Computed values

DFT-PBEsol predicts that tetragonal Mn$_2$VSi (space group P4/mmm, #123) (+3% (001) biaxial strain) has an orbital moment of the most magnetic element of 0.011 μB, an energy relative to the unstrained cell of 26.25 meV/atom and a mean in-plane stress, positive in tension of 12.54 GPa.
GFN1-xTB (tight binding) gives rhombohedral NbS$_2$ (niobium disulphide) (space group R3m, #160) (remark: doubtful: it relaxed to a cell whose proportions differ from the given one's by over 8%) a volume of 16 Å³/atom.